Simulation summary

formula & symmetry & method & magnetic moment per atom [μ_B/atom] \\
\hline
CdAl & P-3m1 & r²SCAN+rVV10 & 0.00 \\
Rb2Li4VSbS8 & P-42m & r²SCAN+rVV10 & 0.00 \\
Ta4Si3N8 & P63/mmc & DFT-r2SCAN & 0.00 \\
Si2O3Cl2 & I-42d & r²SCAN+rVV10 & 0.00 \\
LaAlF6 & R-3m & DFT-r2SCAN & 0.00 \\
NaYB4C4 & I422 & DFT-HSE06 & 0.00 \\
Sn(PO4)F·H2O & P21/c & DFT-r2SCAN & 0.00 \\
BaCaSi & Pnma & DFT-r2SCAN & 0.00 \\
Cu15RhB16S32 & P-4 & r²SCANh & 0.00 \\
NaLiSn3O7 & P-1 & r²SCAN+rVV10 & 0.00 \\
Pd6SiAs & Pmc21 & DFT-r2SCAN & 0.00 \\
LaCuOI2 & P21/m & DFT-r2SCAN & 0.00 \\